Compound, Space group, Functional, Remark, Energy per atom referenced to the I-42d atomic arrangement [meV atom⁻¹]
tetragonal Mg2STe, P-4m2, PBEsol, -, 24.48
orthorhombic Ga2AsSb, Aem2, SevenNet-0 (machine-learned potential), -, 0.291
orthorhombic LiGaS2 (lithium gallium sulfide), Amm2, PBE0, doubtful: it includes the strain energy of another functional's geometry, 142.6
AgInSe2, Amm2, HSE06, doubtful: it includes the strain energy of another functional's geometry, 93.60